{"formula": "monoclinic BaLiSe3Y", "sg": "P21/m", "xc": "PET-OMAD-S (machine-learned potential)", "formation enthalpy [eV atom⁻¹]": -1.83}
{"formula": "CsNa5Bi2", "sg": "P3m1", "xc": "LDA", "remark": "doubtful: it includes the strain energy of another functional's geometry", "formation enthalpy [eV atom⁻¹]": -0.43}
{"formula": "Sn3SiGe", "sg": "Imma", "xc": "PET-OMAD-S (machine-learned potential)", "formation enthalpy [eV atom⁻¹]": 0.09}
{"formula": "Al2V2O7", "sg": "C2/c", "xc": "r²SCAN+D3(BJ)-ATM", "formation enthalpy [eV atom⁻¹]": -2.87}